Compound  Space group  Method  Remark  Result  measured
Sn₃Si₂O(PO₄)₆  R-3  r2SCAN  -  volume 14.4 Å³/atom  -
CuSi2O5  Pnma  r2SCAN+U+rVV10  the magnetic order is undecided  largest atomic moment 0.76 μB; magnetisation 0.13 T; lead of parallel spins over the best other order 0.0 meV per magnetic atom  -
pilsenite (Bi₄Te₃)  R-3m  r2SCAN+rVV10  -  bulk modulus 37 GPa  -
Sr₆MgCo₂WO₁₄  P4/n  r2SCAN+U  -  calculated band gap 0.00 eV  -
Zr₂N₂Po  P2₁/m  HSE06  -  calculated band gap 1.08 eV  -
BaCuSi₄O₁₀ (Han blue)  P4/ncc  r2SCAN+U  the magnetic order is undecided  magnetic moment 0.06 μB/atom  -
NiAlO(AsO4)  Pnma  r2SCAN+U  -  magnetic moment 0.00 μB/atom  -
WTc₄CoIr₂  Amm2  r2SCAN  -  largest atomic moment 1.29 μB; magnetisation 0.00 T; size of the spin polarisation at Fermi level 0.00 %; lead of parallel spins over the best other order -33 meV per magnetic atom  -
Na₂TiO₃  Cmc2₁  PBEsol  -  formation energy -2.45 eV/atom  Na2TiO3 (phase not stated): formation enthalpy = -1551.6 kJ/mol (298.15 K)
Cs₂BaZn₄Ga₄Sb₈O₃₂  P1  r2SCAN  -  magnetic moment 0.00 μB/atom  -
B₂TeO₆  P-1  r2SCAN+D4  -  density 4.24 g/cm³; energy above competing phases 38 meV/atom  -
LiPaO₃  Cmcm  r2SCAN  -  formation energy -3.41 eV/atom  -